Simulation summary

Task: estimate the GGA-PBE result for the (110) surface of chalcopyrite CuGaSe2 (I-42d) (10.0 Å film).
Answer: surface energy 0.32 J/m^2

Q: What does GGA-PBEsol give for a neutral Pb-site vacancy (next to 6 Te) in Pb2MgSeTe2 (P3m1) (24-atom cell)?
A: The mean outward NN displacement Δr around the defect is -0.050 angstrom and the greatest distance moved by any host atom is 0.211 angstrom.

Q: What does PET-OMat-S (machine-learned potential) give for RuCoSi2 (P2_1)?
A: The frequency of the lowest Γ-point optical mode (negative values denote imaginary frequencies) is 139.8 1/cm.

Task: estimate the HSE result for a (100)-oriented surface of K2PdAs2 (Cmcm) (13.2 Å film).
Answer: CBM depth below vacuum 2.15 eV

Q: What does r2SCANh give for a Sb atom occupying a Se lattice site (site 2 of 2) in NaPt2Se3 (P6_3mc) (1 in 12)?
A: The calculated largest gap near E_F is 0.588 eV and the calculated E_gap (HOMO-LUMO) is 0.000 eV.

Task: estimate the MACE-MPA-0 (machine-learned potential) result for the (10-10) surface of GaVC2 (P63mc) (5.7 Å film).
Answer: surface energy 1.11 J/m^2

Task: estimate the GGA-PBE result for a neutral Li-site vacancy in LiAuS (Fddd) (24-atom cell).
Answer: mean outward NN displacement Δr around the defect 0.101 angstrom and greatest distance moved by any host atom 0.206 angstrom

Task: estimate the mBJ result for InAlO3 (R3c).
Answer: CBM effective mass 0.37 m_e

Q: What does GGA-PBEsol give for ordered Ge0.5Si0.5O2 (I4_1md)?
A: The heat of formation is -2.28 eV/atom.

Task: estimate the GGA-PBE result for a free-standing 2D crystal of BiSb3S2Te4.
Answer: CBM depth below vacuum 4.44 eV

Q: What does SevenNet-l3i5 (machine-learned potential) give for a neutral O-site vacancy (4-fold site) in ordered Hf0.75Ti0.25O2 (I-42m) (24-atom cell, from the pure elements)?
A: The defect formation enthalpy ΔH_f is 5.70 eV.

Task: estimate the rev-vdW-DF2 result for ordered W0.25Mo0.75Te2 (Pmm2).
Answer: heat of formation -0.21 eV/atom